DFT results

Formula, Space group, System, Method, Remark, Result
hexagonal La2O3, P-3m1, Zn on La's site, DFT-HSE06, -, "d_min(Zn–O), q = +1 1.97 Å; Zn off-site displacement, q = +1 0.53 Å; d_min(Zn–O), q = -1 1.99 Å; Zn off-site displacement, q = -1 0.72 Å; d_min(Zn–O), q = -3 2.62 Å; Zn off-site displacement, q = -3 0.39 Å"
unimolecular decomposition of the free PtCl(CO)₂ cation to Cl + Pt(CO)₂⁺, -, -, ωB97M-V//ωB97X-D3(BJ), not checked against measurements, dissociation energy D_0 2.42 eV
CH₃CH₂CH₃ adsorbed on CoAl(110) exposing both Al and Co atoms, -, -, RPBE//rev-vdW-DF2, the same calculation in rev-vdW-DF2 missed its lab check, chemisorption or physisorption energy (negative if bound) 0.22 eV; formation energy relative to CH₄(g) and H₂(g) 1.82 eV
"bare cubic TaN(100), distorted", -, "MoO2Cl2 adsorbed, 1.54 nm² supercell", r2SCAN+rVV10, the ideal slab's distortion is peculiar to this cell, minimum interatomic distance between O of the adsorbed molecule and Ta of the substrate surface 1.90 Å; minimum interatomic distance between Mo of the adsorbed molecule and N of the substrate surface 2.14 Å; minimum interatomic distance between Cl of the adsorbed molecule and Ta of the substrate surface 2.51 Å; Δd_max(Mo–O)/d0 upon adsorption 16 %; Bader charge of the adsorbate -1.95 e
"amorphous SiBCN (hydrogen content 8 at.%, cell composition Si₂₈B₂₄N₅₄C₈H₁₀)", -, "one Ar atom, at the minimum-energy site of one simulation cell, centre 3.13 Å from the closest atom of the guest-free glass, closest contact Ar···H = 3.15 Å", PBE0-D3(BJ) on r2SCAN+rVV10 geometries, not checked against measurements; the glass is a bond-switching model; bonds of the glass change; counted from a lower form of the glass, "E_sol (vs. free gas, < 0 if bound) -0.24 eV"
"thermal ALD of NbSi2 on Si-terminated NbSi2(10-12) from Nb(CH3O)5, then Si3H8", -, "doses: 10 Pa for 2 s then 100 Pa for 10 s, with 5 s purges", a mean-field microkinetic model on optB88-vdW//rev-vdW-DF2 (worse than guessing on published processes), "this model missed its lab check; growth from the precursor alone may be false; the model has no sink for the precursor's carbon, so any that stays limits growth; saturation is unsure, as dense layers rebuild the surface; no growth of NbSi2, with solid C favoured; that may be false, as this functional puts deposition too far uphill; not yet steady", net growth per cycle (GPC) of Nb at 400 °C 0.11 atoms/nm²; net growth per cycle (GPC) of Si at 400 °C 0.22 atoms/nm²
adsorbate-free W (110) facet, -, "surface W atom (bonded to 10 W, and to F of the adsorbate; level with the adsorbate-free surface's top heavy atom; one of 2 alike) beside reacted hexafluorobutadiene (split into 3 × F (on W) and C4F3 (on W)), surface concentration Γ = 0.88 nm⁻²", PBEsol ΔSCF on r2SCAN+rVV10 geometries, "its lab check passed, but had no case like this; other products may be lower", "W 4f7/2 BE (vs. EF, one-point calibration to experiment) 31.37 eV; EB(W 4f7/2) − EB(substrate W 4f7/2) -0.03 eV"
"aqueous conversion of [MoO3(C2H3O2)(OH)]²⁻ (distorted trigonal bipyramidal, singlet, ligand bound by 1 carboxyl O) to [MoO3(C2H3O2)(OH)(H2O)]²⁻ (octahedral, singlet, ligand bound by 1 carboxyl O)", -, "balanced by liquid water; ligand, in any protonation state: acetate", LC-ωPBE-D3(BJ)/SMD//B3LYP-D4 with no outer waters, not checked against measurements, standard Gibbs energy difference (products − reactants) at 25 °C 23.2 kJ/mol
Ru, P63/mmc, "slip by 1/3[-12-10] on (10-10), under 3% tensile strain along the plane's normal, counting the work against that constant stress", PBEsol on r2SCAN geometries, not checked against measurements, unstable SFE with out-of-plane relaxation only 934 mJ/m²
gaseous Et2O, -, name: diethyl ether, ωB97X-D3(BJ), -, minimum bond length d_min(C–H) 1.101 Å; longest C–H bond distance 1.109 Å; bonded C–C distance 1.517 Å; r(C–O) 1.414 Å
(101)-oriented α-cristobalite SiO₂ with a single-silanol surface concentration of 4.9 × 10¹⁴ cm⁻², -, "C atom (in C4H9AlO; bonded to 3 H and C; one of 2 alike) of the adsorbed product of the step O-AlMe(OiPr)* + H → O-Al(OiPr)(CH2)* + H2 (earlier: AlMe2(OiPr) monomer binds at O-H and loses Me as CH4), surface concentration Γ = 0.61 nm⁻²", r2SCAN ΔSCF on r2SCAN+rVV10 geometries, not checked against measurements; the product may have lower forms, C 1s binding energy minus that of C bonded to 3 H and one C in gaseous AlMe2(OiPr) -0.40 eV; initial-state part of the C 1s shift (relative to C bonded to 3 H and C in gaseous AlMe2(OiPr)) 0.29 eV; final-state (screening) part of the C 1s shift (relative to C bonded to 3 H and C in gaseous AlMe2(OiPr)) -0.69 eV
aqueous-phase ligand exchange [Cu(H₂O)₄]⁺ + CH₂N₅⁻ → [Cu(CH₂N₅)(H₂O)] + 3 H₂O, -, "ligand, in any protonation state: 5-aminotetrazolate", ωB97M-V/SMD//B3LYP-D4 with no outer waters, this method missed its lab check; the method's mean absolute error on like measurements is 8.1 log units, "log10 of the stability constant at 25 °C 9.9; standard free energy of reaction (ΔG°_r, 25 °C) -56.4 kJ/mol"
β-CSi, -, "Be substituting for C, +4 charge state, Be relaxes to an interstitial-like position next to the vacated site", DFT-PBEsol, "from a small supercell, whose images affect the defect strongly", interatomic distance between Be and the 7th nearest of the silicon atoms neighboring it or its starting position 4.02 Å; Be–Si stretching force constant for the 7th nearest Si among the neighbors of Be and of its initial site 1.0 eV/Å²
"bare NiSi(010), in the setting Pnma, whose b is the shortest axis", -, "surface Ni atom (bonded to H and 4 Si, and to Si of the adsorbate; 0.1 Å above the adsorbate-free surface's top heavy atom) beside reacted trisilylamine (split into H7NSi3 (on Ni and Si), H (on Si) and H (on Ni)), coverage 0.89 per nm²", r2SCAN on r2SCAN+rVV10 geometries, "the thin slab distorts; the surface is metastable, as it has a lower form; other products may be lower", "Ni Bader charge (ground state) -0.38 e; Bader charge on Ni in the core-hole state, including the charge of the hole -0.01 e"
gaseous CHFClBr, -, name: bromochlorofluoromethane, ωB97M-V//ωB97X-D3(BJ), not checked against measurements, adiabatic electron affinity (anion is a weakly bound complex of fragments) 1.03 eV
ZrSiO4, I41/amd, interstitial Ar, DFT-r2SCAN, the guest may have taken a host atom's site, "d_min(Ar–Zr), q = +2 2.52 Å"